Computed values

Q: What does r²SCAN give for Ni4In (I4/m)?
A: The optical dielectric constant (real part, 633 nm) is -9.8 and the imaginary permittivity ε″ at 633 nm is 18.

Task: estimate the r²SCAN result for Ti5Ir3 (P4/mmm, #123).
Answer: optical dielectric constant (real part, 633 nm) 9.7 and imaginary permittivity ε″ at 633 nm 30

Q: What does r²SCAN give for BaAuInSn2 (Imm2, #44)?
A: The optical dielectric constant (real part, 633 nm) is 0.69 and the imaginary permittivity ε″ at 633 nm is 23.

Q: What does r²SCAN give for BaNi2In2 (P4/nmm, #129)?
A: The optical dielectric constant (real part, 633 nm) is -6.4 and the imaginary permittivity ε″ at 633 nm is 14.